According to derived from AMSET without the carriers' screening of phonons (r2SCAN's bands fitted to HSE06's, with spin-orbit coupling), and from the phonons' Boltzmann equation (r2SCAN+rVV10), monoclinic CaSc$_2$Te$_4$ in P2/m has a peak figure of merit with holes at 300 K for the calculated lattice of 0.0208.
According to derived from AMSET without the carriers' screening of phonons (r2SCAN's bands fitted to HSE06's, with spin-orbit coupling), and from the phonons' Boltzmann equation (r2SCAN+rVV10), monoclinic HgZn$_2$Te$_3$ in Cc has a peak figure of merit with holes at 300 K for the calculated lattice of 0.125.